First-principles data

With DFT-r2SCAN, we obtain for Pb3SnTeSSe2 (C2/m) (remark: doubtful: the cell and its end members may not have kept one structure) a formation energy referenced to the R-3m phases of Pb<sub>3</sub>SnS<sub>2</sub>Se<sub>2</sub> and Pb<sub>3</sub>SnTe<sub>2</sub>Se<sub>2</sub> of 24.72 meV per atom.
With DFT-HSE06, we obtain for Pb<sub>6</sub>Sn<sub>2</sub>TeS<sub>3</sub>Se<sub>4</sub> (#8) (remark: doubtful: it includes the strain energy of another functional's geometry) a formation energy referenced to the R-3m phases of Pb<sub>3</sub>SnS<sub>2</sub>Se<sub>2</sub> and Pb<sub>3</sub>SnTe<sub>2</sub>Se<sub>2</sub> of 3.006 meV per atom.